DFT results

Calculations on ordered Sn$_{0.25}$Ge$_{0.75}$Te (No. 36) with rev-vdW-DF2 yield a ΔE$_{f}$ of -0.11 eV per atom.

Calculations on ordered Ta$_{2}$W$_{2.5}$Mo$_{0.5}$ (No. 123) with PET-MAD-S 1.6 (machine-learned potential) yield a ΔE$_{f}$ of -0.07 eV per atom.

With PBEsol, we obtain for the barium nickel sulfide Ba$_{3}$NiS$_{4}$ (No. 167) a ΔE$_{f}$ of -1.62 eV per atom.

With r2SCAN, we obtain for the iron aluminum germanide FeAl$_{6}$Ge$_{2}$ (No. 189) a ΔE$_{f}$ of -0.03 eV per atom.

With r2SCAN, we obtain for Hf5ZrC3N3 (Amm2) a ΔE$_{f}$ of -1.58 eV per atom.

Calculations on Y4In2O9 (Cm) with r2SCAN+rVV10 (remark: doubtful: it includes the strain energy of another functional's geometry) yield a ΔE$_{f}$ of -3.22 eV per atom.

Calculations on the manganese chromium cobalt germanide Mn$_{3}$CrCo$_{4}$Ge$_{4}$ (No. 12) with PET-OMat-S (machine-learned potential) yield a ΔE$_{f}$ of -0.18 eV per atom.

With HSE06, we obtain for La$_{3}$YSb$_{3}$Bi (No. 71) (remark: doubtful: it includes the strain energy of another functional's geometry) a ΔE$_{f}$ of -1.42 eV per atom.

Calculations on Ge$_{4}$Sn$_{5}$SiC$_{6}$ (No. 8) with PBEsol yield a ΔE$_{f}$ of 0.60 eV per atom.

With r2SCAN, we obtain for Ta3In2Se6 (R32) (remark: doubtful: it includes the strain energy of another functional's geometry) a ΔE$_{f}$ of -0.78 eV per atom.

Calculations on La2Cu2O5 (Pbam) with r2SCAN yield a ΔE$_{f}$ of -2.37 eV per atom.

With SevenNet-l3i5+D3(BJ) (machine-learned potential), we obtain for CoAgCs$_{2}$I$_{4}$Cl$_{2}$ (No. 12) a ΔE$_{f}$ of -1.05 eV per atom.

With optPBE-vdW, we obtain for TaNbAs2 (Pc) a ΔE$_{f}$ of -0.56 eV per atom.

Calculations on In$_{3}$Se$_{2}$S$_{2}$ (No. 12) with PBEsol yield a ΔE$_{f}$ of -0.53 eV per atom.

With r2SCAN, we obtain for intermetallic V$_{3}$Ni$_{2}$ (No. 139) a ΔE$_{f}$ of -0.15 eV per atom.

With PBEsol, we obtain for the zirconium tantalum nitride Zr$_{3}$TaN$_{2}$ (No. 63) a ΔE$_{f}$ of -1.27 eV per atom.

Calculations on Fe3PtNi3 (I4mm) with r2SCAN+rVV10 (remark: doubtful: it includes the strain energy of another functional's geometry) yield a ΔE$_{f}$ of -0.07 eV per atom.

With HSE06, we obtain for intermetallic Mo$_{2}$RuCu (No. 99) (remark: doubtful: it includes the strain energy of another functional's geometry) a ΔE$_{f}$ of 0.27 eV per atom.

With HSE06, we obtain for the calcium magnesium titanium oxide CaMgTi$_{2}$O$_{6}$ (No. 31) a ΔE$_{f}$ of -3.17 eV per atom.

Calculations on ZrPd2Sb (P63/mmc) with PET-MAD-S 1.6 (machine-learned potential) yield a ΔE$_{f}$ of -0.72 eV per atom.

With PBEsol, we obtain for Al$_{4}$Ni$_{2}$CoFeIr$_{4}$Zr$_{4}$ (No. 121) a ΔE$_{f}$ of -0.74 eV per atom.

Calculations on the yttrium platinum aluminum germanide Y$_{3}$PtAl$_{3}$Ge$_{2}$ (No. 189) with r2SCAN+D3(BJ)+SOC yield a ΔE$_{f}$ of -1.01 eV per atom.

With PET-OMAD-S (machine-learned potential), we obtain for TiRhGe (P63/mmc) a ΔE$_{f}$ of -0.79 eV per atom.

Calculations on W2Ga2Al7 (C2/m) with optB86b-vdW (remark: doubtful: it includes the strain energy of another functional's geometry) yield a ΔE$_{f}$ of -0.06 eV per atom.

With PET-OMat-S (machine-learned potential), we obtain for the beryllium cadmium zinc sulfide BeCd$_{2}$ZnS$_{4}$ (No. 160) a ΔE$_{f}$ of -0.69 eV per atom.

With PBEsol, we obtain for Si2AsNO (P21) a ΔE$_{f}$ of -1.08 eV per atom.

With PET-OMat-S (machine-learned potential), we obtain for the tin platinum sulfide SnPt$_{2}$S$_{6}$ (No. 12) (remark: doubtful: it includes the strain energy of another functional's geometry) a ΔE$_{f}$ of -0.38 eV per atom.

With rev-vdW-DF2, we obtain for intermetallic CaLa$_{2}$Zn (No. 99) (remark: doubtful: it includes the strain energy of another functional's geometry) a ΔE$_{f}$ of -0.14 eV per atom.

With r2SCAN, we obtain for Ca$_{4}$Sb$_{2}$N (No. 139) a ΔE$_{f}$ of -1.18 eV per atom.

Measurements on Bi2O3 (P21/c) find a formation enthalpy of -573.9 kJ/mol. Calculations on bismuth oxide (No. 159) with r2SCAN (remark: doubtful: it includes the strain energy of another functional's geometry) yield a ΔE$_{f}$ of -1.28 eV per atom.

With r2SCAN, we obtain for Sn$_{3}$Ga$_{12}$Sb$_{6}$Te$_{2}$S (No. 42) a ΔE$_{f}$ of -0.19 eV per atom.

With PET-OMat-S+D3(BJ) (machine-learned potential), we obtain for the iron niobium sulfide FeNb$_{2}$S$_{6}$ (No. 8) a ΔE$_{f}$ of -0.94 eV per atom.